Simulation summary

V6PdGa [Pm-3] | DFT (r2SCAN) | reflectance at 450 nm 58 % | reflectance at 550 nm 64 % | reflectance at 633 nm 63 % | reflectance at 650 nm 64 %
SrEuAg2S2F2 [P4mm] | DFT (r2SCAN) | reflectance at 450 nm 19 % | reflectance at 550 nm 18 % | reflectance at 633 nm 17 % | reflectance at 650 nm 17 %
monoclinic ZnCu10 [C2/m, monoclinic] | DFT (r2SCAN) | reflectance at 450 nm 57 % | reflectance at 550 nm 68 % | reflectance at 633 nm 77 % | reflectance at 650 nm 81 %
trigonal Zn6RhCa2 [P-3m1, trigonal] | DFT (r2SCAN) | reflectance at 450 nm 64 % | reflectance at 550 nm 67 % | reflectance at 633 nm 69 % | reflectance at 650 nm 70 %
tetragonal Ga2PtIrLa [P4/nmm, tetragonal] | DFT (r2SCAN) | reflectance at 450 nm 51 % | reflectance at 550 nm 52 % | reflectance at 633 nm 54 % | reflectance at 650 nm 53 %
orthorhombic GaAg2SrGe [Imm2, orthorhombic] | DFT (r2SCAN) | reflectance at 450 nm 57 % | reflectance at 550 nm 51 % | reflectance at 633 nm 50 % | reflectance at 650 nm 49 %
orthorhombic Pt6RhGe [Fmmm, orthorhombic] | DFT (r2SCAN) | reflectance at 450 nm 64 % | reflectance at 550 nm 70 % | reflectance at 633 nm 73 % | reflectance at 650 nm 73 %
monoclinic Sn2GaIn2 [C2/m, monoclinic] | DFT (r2SCAN) | reflectance at 450 nm 89 % | reflectance at 550 nm 88 % | reflectance at 633 nm 89 % | reflectance at 650 nm 89 %